Computed values

One H2O molecule in low-density amorphous form of SiO2 (at one cell's bottleneck, in a ring of 7 Si and 7 O atoms, centred 2.38 Å from the nearest atom of the undisturbed glass, closest contact H to O 1.89 Å, at the transition state) was studied in r2SCAN+rVV10 (remark: the glass is a bond-switching model; one of the path's saddles is unconfirmed, so the barrier may be too low; a lower path may be missing), where its 7th highest harmonic vibrational wavenumber of the guest in the rigid glass equals 250 cm⁻¹ and its 8th highest harmonic vibrational wavenumber of the guest in the rigid glass equals 210 cm⁻¹.
Within r2SCAN+rVV10, one NH3 molecule in amorphous hydrogenated silicon carbonitride (a-SiCN:H) containing 21 at.% hydrogen (Si46N32C26H28 model) (at one cell's lowest site, centred 1.57 Å from the nearest atom of the undisturbed glass, closest contact H to H 1.62 Å, at rest) (remark: the glass is a bond-switching model; bonds of the glass change; for the intact gas, which may also react with the glass) is found to have a guest harm. vib. freq. (highest, glass fixed) of 3420 cm⁻¹, a 2nd highest harmonic frequency of the guest (host atoms fixed) of 3120 cm⁻¹, a harmonic wavenumber ν̃ of the 3rd highest guest mode in a rigid glass matrix of 2350 cm⁻¹, a 4th highest harmonic vibrational wavenumber of the guest in the rigid glass of 1560 cm⁻¹, a 5th highest harmonic vibrational wavenumber of the guest in the rigid glass of 1470 cm⁻¹ and a 6th highest harmonic vibrational wavenumber of the guest in the rigid glass of 1290 cm⁻¹.
Within r2SCAN+rVV10, one CO2 molecule in porous organosilicate glass (SiCOH) with two methyl groups to three Si (modelled as Si27C18O45H54) (at one cell's bottleneck, centred 2.39 Å from the nearest atom of the undisturbed glass, closest contact O to H 2.54 Å, at the transition state) (remark: the glass is a bond-switching model; the gas only turns or shifts at the saddle; a lower path may be missing; the top is approximate, as no saddle converged) is found to have a guest harm. vib. freq. (highest, glass fixed) of 2410 cm⁻¹, a 2nd highest harmonic frequency of the guest (host atoms fixed) of 1350 cm⁻¹, a harmonic wavenumber ν̃ of the 3rd highest guest mode in a rigid glass matrix of 650 cm⁻¹, a 4th highest harmonic vibrational wavenumber of the guest in the rigid glass of 640 cm⁻¹, a 5th highest harmonic vibrational wavenumber of the guest in the rigid glass of 80 cm⁻¹ and a 6th highest harmonic vibrational wavenumber of the guest in the rigid glass of 60 cm⁻¹.
Within r2SCAN+rVV10, one He atom in hybrid organosilica glass (SiCOH) with CH2 substituted for one in four bridging oxygens (simulation cell Si32C16O48H32) (at one cell's bottleneck, in a ring of 7 Si and 7 O atoms, centred 2.46 Å from the nearest atom of the undisturbed glass, closest contact He to O 2.52 Å, at the transition state) (remark: the glass is a bond-switching model) is found to have a guest harm. vib. freq. (highest, glass fixed) of 300 cm⁻¹ and a 2nd highest harmonic frequency of the guest (host atoms fixed) of 240 cm⁻¹.